Calculated properties

Au1 O6 Sc3 (P1̄)
functional: r2SCAN+D3(BJ)
formation energy from the elements: -2.97 eV/atom

Ni2 Pu2 Sn1(100) (P4/mbm), film 10.6 angstroms in thickness
functional: HSE06
remark: not the ground state
magnetic moment: 2.08 μ_B/atom

Hf1 Se1 Te1 (Cm), substitutional Sb impurity at the Te site (site 4 of 5), site fraction 1/10
functional: rev-vdW-DF2
DOS near EF (about ±0.4 eV): 0.238 states/eV per atom

O1 Pd1 Sc3 (I4/mcm)
functional: r²SCAN
a: 6.090 Å
lattice constant c: 8.829 Å
density ρ: 5.220 g/cc
mean nearest-neighbour distance: 2.318 Å
smallest interatomic separation: 2.207 Å

Sr3PbTe4 (P4/mmm)
functional: PBEsol
remark: without LO-TO splitting
maximum zone-center phonon frequency (no LO-TO splitting): 131 cm-1

P1 S2 Ti2 (R3̄m), freestanding sheet, 2L
functional: HSE06+D3(BJ)
remark: doubtful
workfunction: 5.62 eV

L12 TiPd₃, substitutional vanadium impurity at the Ti site, site fraction 1/8
functional: HSE12s
remark: doubtful
DOS near EF (about ±0.4 eV): 0.177 states/eV per atom
net spin magnetic moment per cell: 2.001 μB

Ag2 Ba1 Pd1 (R3̄m)
functional: LDA
calculated VBM–CBM gap: 0.00 eV

P2 Se4 Zr5 (C2/m), substitutional Pb impurity at the Zr site (site 1 of 3), site fraction 1/15
functional: mBEEF
remark: doubtful: it includes the strain energy of another functional's geometry
energy of substitution: 3.36 eV

Ca2 Hf1 P3 Pt7 (I4̄m2), neutral Ca antisite on the Pt site (site 3 of 4), 26-atom cell, chemical potentials of the pure elements
functional: r2SCAN+D3(BJ)-ATM+SOC
remark: doubtful: it includes the strain energy of another functional's geometry
E_f: 1.50 eV

O1 Sc3 Zr1 (Pm3̄m), neutral vacant Zr site, 40-atom cell, chemical potentials of the pure elements
functional: vdW-DF3-opt2
remark: doubtful: it includes the strain energy of another functional's geometry
E_f: 1.00 eV

Cu6 Pt5 (P1), neutral Cu antisite on the Pt site (site 4 of 5), 33-atom simulation cell, Pt-rich chemical potentials
functional: r²SCAN
E_f: 0.34 eV

ordered Cd₀.₈Zn₀.₂S₀.₆Se₀.₄(010) (Cm), film 4.1 angstroms in thickness
functional: PBEsol
surface energy γ: 0.32 J m⁻²

La2 Rh1 Si3 (P6/mmm), neutral Si self-interstitial, 24-atom cell, chemical potentials of the pure elements
functional: PET-OMAD-S (machine-learned potential)
E_f: 1.17 eV

H6 K2 Na1 Rh1 (P3̄m1), substitutional Ca impurity at the K site, site fraction 1/12
functional: r²SCAN
energy of substitution: 0.08 eV

Co2 Si2 Y1 (I4/mmm), neutral vacant Y site, 25-atom supercell
functional: r²SCAN
DOS near EF (about ±0.4 eV): 0.487 states/eV per atom